First-principles data

Calculations on the (110) surface plane of Cl$_2$Zn in Ibam with r2SCAN+rVV10 yield a surface energy of 0.1 J/m².